DFT results

PET-OMat-S (machine-learned potential) gives HfRhNiZn [I$\bar{4}$m2] a shear modulus (Hill average) of 54.40 GPa, a Young's modulus (Hill average) of 147.2 GPa, an elastic constant C11 of 202.7 GPa, an elastic constant C12 of 135.2 GPa, an elastic constant C13 of 153.8 GPa and an elastic constant C33 of 208.6 GPa.
r²SCAN predicts that Ca$_2$TiO$_4$ [I4/mmm] (remark: doubtful) has an electron effective mass of 0.62 electron masses.